Calculated properties

Formula, Space group, System, Method, Peak relaxation-time-normalized power factor at 300 K [×10¹⁰ W/(m K² s)], Peak relaxation-time-normalized power factor at 600 K [×10¹⁰ W/(m K² s)], Peak relaxation-time-normalized power factor at 900 K [×10¹⁰ W/(m K² s)]
cerium hafnium oxide (CeHf7O16), "P1, no. 1", hole carriers, r2SCAN with spin–orbit coupling, 7.9, 14, 15
SrLa4Al4TiO15, "Cmmm, no. 65", hole carriers, HSE06 with spin–orbit coupling, 26, 47, 61